Computed values

r2SCAN gives Ca₂Cu₁₅Ga₂ in R3̄m, #166 a mean imaginary part of the interband dielectric function from 800 to 2500 nm of 55.
r2SCAN predicts that Sc₅RuIr₄ in P4/mmm, #123 has a bulk modulus B of 176 GPa.